Q: What does HSE06 give for Hf5Fe4Ga(101) surface (P4/mmm) (9.2 Å thick film) (remark: doubtful)?
A: The work function Φ is 3.90 eV.

Task: estimate the PBEsol result for ScMo2Al4(101) surface (I4/mmm) (12.3 Å thick film).
Answer: work function Φ 4.58 eV

Task: estimate the HSE06 result for a (10-11) film of W3Te4 (about 14 Å thick).
Answer: work function Φ 4.89 eV

Q: What does PBEsol give for Hf5RuRh4(110) surface (P4/mmm) (7.0 Å thick film)?
A: The work function Φ is 4.22 eV.